We ran SevenNet-0 (machine-learned potential) on Ir2Sn [Pnma, #62] and found that its bulk modulus is 206 GPa.
When Hf2V3Mo2 [R-3m] is calculated with MACE-MPA-0 (machine-learned potential), the bulk modulus is 149 GPa.